DFT results

Task: estimate the rev-vdW-DF2 result for TiF₃ adsorbed on Al-terminated γ-TiAl(110) (remark: this method missed its lab check).
Answer: adsorption energy, with more negative values meaning stronger binding -2.68 eV and formation energy referenced to solid Ti and gas-phase HF and H₂ -5.88 eV

Q: What does HSE06-D3//r²SCAN+rVV10 give for TiCl₄/a-HfO₂, clean amorphous surface (adsorbed without dissociation, 0.84/nm²) (remark: not checked against measurements; partly dissociated, with a bond stretched by over 18%; one small patch, and a learned potential made the glass)?
A: The E_ad (negative values indicate attraction to the surface) is -3.50 eV.

Task: estimate the rev-vdW-DF2//r²SCAN+rVV10 result for NH adsorbed on β-Si3N4(0001) with 6.0 NH2 and 6.0 NH per nm² (adsorbed without dissociation, 0.67/nm²) (remark: not checked against measurements; at best metastable, as a reacted form is lower in r2SCAN+rVV10).
Answer: E_ad (negative values indicate attraction to the surface) -1.56 eV

Q: What does r²SCAN+rVV10 give for adsorption structure of TiBr₄ on unterminated cubic TaN(100), distorted (adsorbed without dissociation, 0.65/nm²) (remark: this method missed its lab check; the thin slab distorts; the surface is metastable, as it has a lower form)?
A: The E_ad (negative values indicate attraction to the surface) is -5.30 eV.

Task: estimate the ωB97M-V//r²SCAN+rVV10 result for (3-aminopropyl)triethoxysilane adsorbed on amorphous SiO2 with 4.1 Si-CH3 per nm² (coverage 0.69 per nm², intact) (remark: not checked against measurements; one small patch, and a learned potential made the glass).
Answer: E_ad (negative values indicate attraction to the surface) -0.99 eV

Task: estimate the rev-vdW-DF2//r²SCAN+rVV10 result for HfCp2Me2 adsorbed on 4H-SiC(0001), with one OH on each top Si atom (adsorbed without dissociation, 1.02/nm²) (remark: not checked against measurements; an idealized termination).
Answer: E_ad (negative values indicate attraction to the surface) -0.53 eV

Task: estimate the RPBE-D3//r²SCAN+rVV10 result for SiMe3(NMe2) adsorbed on Si(111), with one H on each top Si atom (coverage 0.87 per nm², intact) (remark: not checked against measurements).
Answer: E_ad (negative values indicate attraction to the surface) -0.40 eV

Q: What does rev-vdW-DF2//r²SCAN+rVV10 give for GaCl₃(ads) on a-InGaZnO₄, OH site density 6.9 /nm² (adsorbed without dissociation, 0.86/nm²) (remark: not checked against measurements; one small patch, and a learned potential made the glass; counts from the monomer, though the vapour can be largely dimers; the surface is metastable, as it has a lower form; at best metastable, as a reacted form is lower in r2SCAN+rVV10)?
A: The E_ad (negative values indicate attraction to the surface) is -1.87 eV.

Task: estimate the rev-vdW-DF2//r²SCAN+rVV10 result for TiCl₄ on the bare (111) surface of bixbyite Y₂O₃ (adsorbed without dissociation, 0.52/nm²) (remark: not checked against measurements; at best metastable, as a reacted form is lower in r2SCAN+rVV10).
Answer: E_ad (negative values indicate attraction to the surface) -3.26 eV

Task: estimate the r²SCAN+rVV10 in VASP result for Ga(NMe2)3 adsorbed on fluorinated bixbyite In2O3(111), with 10.1 F per nm² (adsorbed without dissociation, 0.56/nm²) (remark: not checked against measurements; the gap nearly closes, so it's sensitive to the cell and method; one of several forms of this termination; counts from the monomer, though the vapour can be largely dimers; a bond of the surface opens).
Answer: E_ad (negative values indicate attraction to the surface) -3.55 eV

Task: estimate the r²SCAN+rVV10//rev-vdW-DF2 result for CH3CCH adsorbed on Rh(211) (remark: the same calculation in rev-vdW-DF2 missed its lab check; the slab's lower magnetic state isn't used).
Answer: adsorption energy, with more negative values meaning stronger binding -3.47 eV and formation energy w.r.t. CH₄(g) + H₂(g) 1.84 eV

Task: estimate the rev-vdW-DF2//r²SCAN+rVV10 result for RuCpEt(CO)2 adsorbed on amorphous Al2O3 with 7.2 OH per nm² (adsorbed without dissociation, 0.90/nm²) (remark: not checked against measurements; one small patch, and a learned potential made the glass; the surface is metastable, as it has a lower form).
Answer: E_ad (negative values indicate attraction to the surface) -0.88 eV